Crystal, Space group, Case, Functional, Remark, Result
Sn₃TaS₈, P-3m1, "As dopant on a S site (site 4 of 4), 1/24 substitution", r²SCAN, doubtful: it includes the strain energy of another functional's geometry, energy of substitution 2.2 eV
Zr2PdGe2, P4/mbm, -, r2SCAN+D3(BJ)-ATM, -, E_f -0.9 eV atom⁻¹